DFT results

* Ta2O5 [Pmmn], Ce substituting for Ta, 25% Ce: SCAN+rVV10 net spin magnetic moment per cell 0.944 μ_B, largest atomic spin magnetic moment 0.254 μ_B
* (110)-oriented Sc<sub>3</sub>Zn<sub>2</sub>Ga surface [P4/mmm, no. 123], 4.7 Å film: r2SCAN+SOC DOS within ~0.2 eV of E<sub>F</sub> 1.198 states/eV per atom
* zircon (ZrSiO<sub>4</sub>): mBEEF calculated max. energy gap near E<sub>F</sub> 5.267 eV, calculated electronic gap between occupied and empty levels 5.267 eV; vs experimental value: band gap = 6.5 eV (body-centred tetragonal, approximate)
* CsVI3 [P63/mmc], (10-10) surface, 6.9 Å film: PBEsol (remark: not the ground state) largest atomic spin magnetic moment 2.695 μ_B
* HfMoPt<sub>4</sub>Si<sub>6</sub> [Pm, no. 6]: r²SCAN unit cell dimension a 5.529 Å, b lattice parameter 3.543 Å, cell parameter along the c axis 9.403 Å
* FeN<sub>2</sub> [Pnnm, no. 58]: LDA DOS within ~0.2 eV of E<sub>F</sub> 0.901 states/eV per atom
* InGa4P5 [I-4m2]: HSE06 E<sub>form</sub> -0.46 eV per atom
* ordered In<sub>0.875</sub>Ga<sub>0.125</sub>Se [Cm, no. 8], atomically thin sheet, 2 layers: r2SCAN+D3(BJ)-ATM cleavage energy 0.23 J m⁻²
* (110)-oriented AgAsO<sub>3</sub> surface [C2/m, no. 12], 16.3 Å film: HISS (remark: doubtful: it includes the strain energy of another functional's geometry) surface energy 0.56 J m⁻²
* MgHg<sub>2</sub>Zn<sub>5</sub>S<sub>8</sub> [P3m1, no. 156], Al<sub>Zn</sub> center (site 4 of 5), 1 in 15: MACE-MPA-0+D3(BJ) (machine-learned potential) ΔE<sub>sub</sub> -0.51 eV
* SrNi<sub>4</sub>In<sub>2</sub> [I4/mcm, no. 140], Pb<sub>In</sub> center, 1 in 8: rev-vdW-DF2 (remark: doubtful: it includes the strain energy of another functional's geometry) ΔE<sub>sub</sub> 0.74 eV
* (100)-oriented Y<sub>4</sub>CoAg surface [C2/c, no. 15], 4.1 Å film: HISS calculated VBM–CBM gap 0.00 eV
* Ga<sub>4</sub>BiSb<sub>3</sub>S<sub>8</sub> [R-3m, no. 166]: PBEsol volume 21.5 A^3/atom
* beta-Gd<sub>2</sub>Mo<sub>3</sub>O<sub>12</sub> [P-42<sub>1</sub>m, no. 113]: MS1 largest atomic spin magnetic moment 6.817 μ_B
* IrNi<sub>7</sub>GeSi<sub>7</sub> [Pm, no. 6], Zn<sub>Ni</sub> center (site 7 of 7), 1 in 14: r2SCAN+rVV10 ΔE<sub>sub</sub> 1.84 eV
* Y<sub>2</sub>Cu<sub>7</sub>Al [P-4m2, no. 115], Ag<sub>Cu</sub> center (site 2 of 5), 1 in 28: r2SCAN+rVV10 ΔE<sub>sub</sub> 0.14 eV
* rock-salt CaO [Fm-3m, no. 225], Si<sub>O</sub> center, 1 in 16: MACE-MPA-0 (machine-learned potential) ΔE<sub>sub</sub> 9.91 eV
* Zr6B2CS3 [C2/m]: r2SCAN+SOC DOS within ~0.4 eV of E<sub>F</sub> 0.319 states/eV per atom
* AgAt [F-43m], neutral Ag vacancy, 32-atom cell, At-rich: rSCAN (remark: doubtful: it includes the strain energy of another functional's geometry) E<sub>form</sub> -0.31 eV
* TiMo3S2Se6 [P3m1], Ta substituting for Mo (site 2 of 3), 1 in 12: BEEF-vdW DOS within ~0.4 eV of E<sub>F</sub> 0.253 states/eV per atom
* HfPd<sub>5</sub>In<sub>4</sub> [P4/mmm, no. 123], neutral V<sub>Pd</sub> center (site 2 of 3), 40-atom cell: r²SCAN DOS within ~0.4 eV of E<sub>F</sub> 0.343 states/eV per atom
* Ca2C2At [C2/c]: PET-MAD-S 1.6 (machine-learned potential) volume 23.4 A^3/atom
* CoTeBr [C2/m, no. 12]: rVV10 calculated VBM–CBM gap 0.32 eV
* (100)-oriented Zn<sub>3</sub>STe<sub>2</sub> surface [Imm2, no. 44], 12.4 Å film: HSE06 surface energy 0.27 J m⁻²